Formula	Symmetry	System	Functional	Remark	Result
SmNi4P2	Pnnm	(100) surface	RPBE	relaxed again to a volume 10% larger than its try's	RPBE adsorption energy of H -0.82 eV; CH3 adsorption energy (RPBE) -0.09 eV; energy of adsorption of H minus that of CH3 using the Hammer–Hansen–Nørskov revised PBE (RPBE) functional -0.73 eV
MgBeF4	#88	-	HSE06	-	calculated min. direct gap 10.15 eV
Mg4As2O	#62	-	HSE06	-	calculated energy band gap 1.17 eV
CdBeS2	#29	-	r2SCAN+rVV10	-	density 4.08 g/cm³; E_compound − E_competing phases 28 meV per atom; cohesion energy 3.83 eV/atom
Ti3O	#65	-	r2SCAN	-	modulus of rigidity 102 GPa; E 251 GPa
GaSb5	#160	nonmagnetic calculation	r2SCAN+rVV10	-	E_f 0.00 eV/atom
Lu4Sc2Hf4C8Bi	#10	-	r2SCAN	-	compression modulus 113 GPa
K2Pt8P(131) surface	#38	-	r2SCAN	-	surface energy γ 1.23 J m⁻²
Mg3As2	#122	-	r2SCAN+rVV10	-	E_compound − E_competing phases 31 meV per atom
HfSiS	#129	-	r2SCAN	-	E_f -1.27 eV/atom
eulytite-type Bi4Ge3O12	-	-	r2SCAN+rVV10	-	compression modulus 64 GPa
Cs4(SO4)Te	#26	-	HSE06	-	magnetization M 0.00 μB/atom
Zr3MoN6	Ia-3	(111) surface	r2SCAN	-	surface energy γ 1.04 J m⁻²
Mg14InPb	P4/mmm	-	r2SCAN	-	density 3.02 g/cm³; E_compound − E_competing phases 22 meV per atom; cohesion energy 1.86 eV/atom; density of states at the Fermi level 0.35 per eV per atom
Y2Ru3Si3	#129	-	r2SCAN	-	weighted surface energy γ̄ (Wulff shape) 1.42 J m⁻²; dominant facet family's share of the equilibrium crystal shape (ECS) area 51 %; flatness of the equilibrium crystal shape 2.46; elongation ratio of the Wulff shape 1; equilibrium crystal shape (ECS) sphericity Ψ 0.81; nanoparticle formation energy (size 5 nm) -0.707 eV/atom
Pr6Y17Mg4Pt7	#186	-	PBEsol	4f moments left out	magnetization M 0.00 μB/atom